Calculated properties

Task: estimate the PBE0-D3(BJ)//ωB97X-D3(BJ) result for the I-loss channel forming CHFCl⁻ in DEA to gaseous CHFClI (remark: not checked against measurements).
Answer: thermochemical reaction threshold ΔE(0 K) 1.10 eV

Q: What does B2GP-PLYP-D3(BJ)//ωB97X-D3(BJ) give for the gas-phase dissociative ionization e⁻ + SiH(OEt)2 → Si(OEt)2⁺ + H + 2 e⁻ (remark: not checked against measurements)?
A: The thermochemical reaction threshold ΔE(0 K) is 9.91 eV.